Crystal & Symmetry & System & Method & Result \\
\hline
MgPtCuIn & F-43m & (110) surface, 6.7 Å film & HSEsol & density of states within about 0.2 eV of the Fermi level 0.363 states/eV per atom \\
In$_6$AlP$_7$ (indium aluminum phosphide) & R3m, no. 160 & - & HSE06 & theoretical widest gap near the Fermi level 1.662 eV; theoretical gap between filled and empty levels 1.662 eV \\
KCdAs (potassium cadmium arsenide) & P4/nmm, no. 129 & (100) surface plane, 9.0 Å film & HSE06 & theoretical band gap 0.83 eV \\
ordered Sc$_{0.5}$In$_{0.25}$Al$_{0.25}$N & Cmmm, no. 65 & aluminum-site magnesium, 1 in 6 & r²SCAN+SOC & substitution energy 1.38 eV \\
IrBiS & Pca21 & - & r²SCAN & hole mass (harmonic mean over directions) 0.478 m_e \\
AgTl$_3$Te$_2$ (silver thallium telluride) & P2$_1$/c, no. 14 & - & r²SCAN & lattice constant a 11.22 Å; lattice constant b 7.653 Å; lattice constant c 9.910 Å; β of the conventional cell 116.1 ° \\
C1 N2 Ti6 & P4$_2$/mnm, no. 136 & (001) surface plane, 13.7 Å film & r²SCAN & surface energy 2.88 J/m² \\
ordered GaAs$_{0.375}$Sb$_{0.625}$ & P1, no. 1 & - & r²SCAN & density of states within about 0.4 eV of the Fermi level 0.036 states/eV per atom \\